Calculated properties

We ran PBE on a two-dimensional crystal of In4AlGaS6 (indium aluminum gallium sulfide) (on the lattice of In4AlGaSe6) (remark: doubtful) and found that its ionization potential (IP) is 6.18 eV.

When a two-dimensional crystal of BiInSe3 (bismuth indium selenide) (+0.75% biaxial strain in its plane) is calculated with PBEsol (remark: doubtful), the ionization potential (IP) is 5.75 eV.

We ran HSE06 on a two-dimensional crystal of ZrTiSn2S8 (zirconium titanium tin sulfide) and found that its ionization potential (IP) is 7.10 eV.

We ran LDA on a sheet of InCl and found that its ionization potential (IP) is 5.30 eV.

We ran r2SCAN on a two-dimensional crystal of aluminium monosulfide (AlS) and found that its ionization potential (IP) is 6.32 eV.

When a two-dimensional crystal of zirconium disulphide (ZrS2) (-1.5% biaxial strain in its plane) is calculated with PBEsol, the ionization potential (IP) is 6.84 eV.

When a two-dimensional crystal of W2MoS4Se2 (+2% biaxial strain in its plane) is calculated with PBEsol (remark: doubtful), the ionization potential (IP) is 5.80 eV.

When a two-dimensional crystal of cobaltous bromide (CoBr2) (on the lattice of CoCl2) is calculated with HSE06 (remark: doubtful: this k-mesh is coarse for a metal), the ionization potential (IP) is 6.84 eV.

We ran PBE on a sheet of NiSbS3 and found that its ionization potential (IP) is 4.92 eV.

When a sheet of TiMo3S6Se2 (+1% biaxial strain in its plane) is calculated with PBE (remark: doubtful), the ionization potential (IP) is 5.82 eV.

We ran HSE06 on a two-dimensional crystal of In3SbTe6 (on the lattice of Bi3SbTe6) (remark: doubtful) and found that its ionization potential (IP) is 5.61 eV.

When a two-dimensional crystal of BO2N (+1% uniaxial strain in its plane, at right angles to a shortest lattice vector) is calculated with PBE0@PBE (remark: doubtful), the ionization potential (IP) is 9.06 eV.

We ran HSE06 on a two-dimensional crystal of manganous chloride (MnCl2) (remark: not the ground state) and found that its ionization potential (IP) is 7.61 eV.

We ran PBE on a two-dimensional crystal of WCrO6 (tungsten chromium oxide) (on the lattice of WMoO6) (remark: doubtful) and found that its ionization potential (IP) is 8.55 eV.

When a two-dimensional crystal of dibismuth tritelluride (Bi2Te3) is calculated with LAK, the ionization potential (IP) is 5.63 eV.

We ran HSE06@PBE on a two-dimensional crystal of InSbS3 (remark: doubtful) and found that its ionization potential (IP) is 5.96 eV.

When a two-dimensional crystal of MoSeTe (+3% uniaxial strain along a shortest lattice vector) is calculated with HSE06@PBE (remark: doubtful), the ionization potential (IP) is 4.95 eV.

When a two-dimensional crystal of TiPt2S2Se4 (+2% uniaxial strain along a shortest lattice vector) is calculated with LDA (remark: doubtful), the ionization potential (IP) is 5.92 eV.

When a two-dimensional crystal of Pb4SSeTe2 is calculated with HSE06 (remark: doubtful), the ionization potential (IP) is 4.77 eV.

We ran HSE06+D3(BJ) on a two-dimensional crystal of bismuth tellurium chloride (BiTeCl) (-0.8% uniaxial strain along a shortest lattice vector) (remark: doubtful) and found that its ionization potential (IP) is 6.30 eV.

We ran PBE on a two-dimensional crystal of SnPt2Se6 (tin platinum selenide) and found that its ionization potential (IP) is 5.42 eV.

We ran PBE on a two-dimensional crystal of Sn2SeTe (remark: doubtful: the k-points may have missed a band edge, or a crossing of bands) and found that its ionization potential (IP) is 4.22 eV.

We ran BLYP on a two-dimensional crystal of moly disulfide (MoS2) and found that its ionization potential (IP) is 5.69 eV.

When a two-dimensional crystal of Sr3SnO4 (strontium tin oxide) is calculated with HSE06 (remark: doubtful), the ionization potential (IP) is 3.47 eV.